interstitial hydrogen impurity just beneath the (111) face of copper, least strongly bound atom of the H adlayer (15.8 nm⁻², 8 per cell), lowest-energy site at a depth of up to 2.15 Å, other adatoms remaining on the surface / rev-vdW-DF2 (remark: metastable, as a structure with another adatom moved lies lower) / greatest distance moved by a host atom under the combined influence of the cell's H atoms: 0.20 Å / host deformation energy E_def (per cell, all H atoms combined): 0.30 eV
the transition state for diffusion of O into the Rh(111) surface, the most weakly bound atom of an adsorbed layer of 5.3 O atoms/nm² (3 per cell), with the others left on the surface, between its most stable site on the surface and that up to 2.15 Å deep / rev-vdW-DF2 / greatest distance moved by a host atom under the combined influence of the cell's O atoms: 0.92 Å / host deformation energy E_def (per cell, all O atoms combined): 2.00 eV
interstitial S in the subsurface of Ni/Si-terminated NiSi(111), axes b < a < c, 1.3 S atoms/nm², most stable site up to 2.15 Å deep / rev-vdW-DF2 (remark: a whole plane shifted sideways, so it may depend on the slab's size; metastable, as a structure with a displaced host atom lies over 1 eV lower) / maximum atomic displacement d_max in the host: 1.03 Å / host-lattice strain energy: 3.36 eV